{"compound": "TaW₂SnS₈", "space_group": "P3m1", "system": "+1% axial strain in the [112̄0] direction", "method": "r²SCAN+D3(BJ)", "electronic DOS in a window of about ±0.4 eV centered on the Fermi energy [states/eV per atom]": 0.203, "total energy per atom referenced to zero strain [meV per atom]": 1.093, "uniaxial stress (tension positive) [GPa]": 1.883}
{"compound": "GeBi₂Sb₂Te₇", "space_group": "P3̄m1", "method": "r²SCAN+rVV10", "effective mass of electrons [m₀]": 0.17}
{"compound": "PbSn2HgS4", "space_group": "P2/m", "method": "PET-OMAD-S (machine-learned potential)", "G_VRH [GPa]": 16.61, "E_Hill [GPa]": 45.70, "ν_VRH": 0.376, "longitudinal sound speed in the polycrystalline material [km/s]": 3.475, "transverse elastic wave velocity in the polycrystal [km/s]": 1.551, "Debye temperature from elastic constants [K]": 182.5}
{"compound": "MnFe₂Pt₂Pd", "space_group": "P4/mmm", "method": "DFT-r2SCAN", "crystallographic density D_x [g cm⁻³]": 12.91, "mean NN distance [Å]": 2.677, "lattice constant a [Å]": 2.782, "c [Å]": 11.03, "Pd-site bond length averaged over the 12 nearest neighbours [Å]": 2.714}
{"compound": "ZrVFe₂Ir₂Ga₂", "space_group": "P4̄m2", "method": "MACE-MPA-0 (machine-learned potential)", "ΔE_f [eV/atom]": -0.41}
{"compound": "CrBiTe₂", "space_group": "R3̄m", "method": "DFT-PBEsol", "lattice constant a [Å]": 3.745, "c [Å]": 27.82, "crystallographic density D_x [g cm⁻³]": 7.610, "mean NN distance [Å]": 2.764, "shortest Bi–X distance (X in the first shell) [Å]": 3.105, "longest Bi bond length in the first coordination shell [Å]": 3.105}
{"compound": "BaSrScNbO₆", "space_group": "R3", "method": "DFT-PBEsol", "mean atomic volume [Å³ per atom]": 13.4}
{"compound": "PbHg₂Te₃", "space_group": "P3̄m1", "method": "MACE-MPA-0 (machine-learned potential)", "mean atomic volume [Å³ per atom]": 31.2}
{"compound": "BaHgAsF", "space_group": "P4/nmm", "method": "DFT-PBEsol", "mean atomic volume [Å³ per atom]": 22.5}
{"compound": "Pb₂CdBeS₄", "space_group": "P3m1", "system": "lattice fixed to that of Pb₂CdBeSe₄", "method": "r²SCANh", "calculated bandgap [eV]": 1.76}
{"compound": "RhZn₁₃", "space_group": "C2/m", "method": "DFT-PBEsol", "electronic DOS in a window of about ±0.4 eV centered on the Fermi energy [states/eV per atom]": 0.206}
{"compound": "LaTiNO2", "space_group": "I212121", "system": "+3% biaxial strain in the (001) plane", "method": "DFT-PBEsol", "total energy per atom referenced to zero strain [meV per atom]": 25.11, "direction-averaged in-plane stress σ_ip (positive for tension) [GPa]": 10.82}
{"compound": "Pd₆Cu₂Zn", "space_group": "Fmmm", "method": "r²SCAN+rVV10", "ΔE_f [eV/atom]": -0.22}
{"compound": "VAu2", "space_group": "Cmcm", "system": "-1.5% uniaxial strain along [100]", "method": "PBEsol+DMFT", "largest paramagnetic-state d-shell local moment at long times [μB]": 2.262, "maximum instantaneous local moment of a d shell [μB]": 2.757}
{"compound": "Sc₅CoGa₄", "space_group": "P4/mmm", "method": "SevenNet-0 (machine-learned potential)", "lowest optical phonon frequency at Γ (imaginary shown as negative) [cm-1]": 41.84}
{"compound": "CuMn₂Se₄", "space_group": "Fd3̄m", "system": "up-up-down-down spin configuration", "method": "DFT-r2SCAN", "net magnetization [μ_B/atom]": 0.00}